Computed values

DFT (PBEsol) run on MgZn4S3Se2 in #160, under uniaxial strain of +2.4% in the [1-100] direction finished: ε_s = 9
r2SCAN+D4 run on Ba2H3Br in #164, sheared by +4.5% between the [11-20] and [1-100] axes finished: ε_s = 10
SG4 run on cubic YOH in #216 finished: ε_s = 15
DFT (PBEsol) run on ZnS (zinc sulphide) in #160, with the lattice vectors of ZnSe finished: ε_s = 12; vs measured: unstrained ZnS (sphalerite, F-43m): static permittivity 8.3 (at 10^12 Hz)
DFT (PBEsol) run on RbInW2O8 in #164 finished: ε_s = 6
DFT (PBEsol) run on ordered Sc0.5Al0.5N in #160 finished: ε_s = 11
DFT (PBEsol) run on Mg2BeZnSe4 in #121 finished: ε_s = 8
DFT (PBEsol) run on PbZn4Te2Se3 in #8 finished: ε_s = 13